Calculated properties

a mean-field microkinetic model on RPBE//rev-vdW-DF2 (worse than guessing on published processes) gives Ir grown on Ir(211) by thermal ALD from alternating exposures to (MeCp)Ir(cod) and H₂ (doses: 10 Pa for 2 s then 100 Pa for 10 s, with 5 s purges, cod: 1,5-cyclooctadiene) (remark: this model missed its lab check; every site acts as a step edge in the model; the precursor already loosens a ligand as it lands; the model has no sink for the precursor's carbon, so any that stays limits growth; self-limited growth) a net number of Ir atoms deposited per unit area per cycle at 300 °C of 0.83 atoms/nm² and a net number of Ir atoms deposited per unit area per cycle at 400 °C of 0.58 atoms/nm².
a mean-field microkinetic model on r2SCAN+rVV10//rev-vdW-DF2 (worse than guessing on published processes) gives thermal ALD of IrSi on Si-terminated IrSi(011) (axes b < a < c) from Ir(C2H4)2Cp, then SiH3CH3 (doses: 10 Pa for 2 s then 100 Pa for 10 s, with 5 s purges) (remark: this model missed its lab check; growth from the precursor alone may be false; the model has no sink for the precursor's carbon, so any that stays limits growth; self-limited growth, off the film's composition, with solid C favoured) a net number of Ir atoms deposited per unit area per cycle at 400 °C of 1.1 atoms/nm² and a net number of Si atoms deposited per unit area per cycle at 400 °C of 1.8 atoms/nm².